HfZrTiTe4Se2 (space group Cm); LDA; density of states within about 0.4 eV of the Fermi level 0.352 states/eV per atom